First-principles data

Task: estimate the PBEsol result for ordered ZnSe₀.₂S₀.₈ (space group I-4) (temperature: 300).
Answer: κ_lat,c (300 K, BTE, PBEsol) 22.76 W/m·K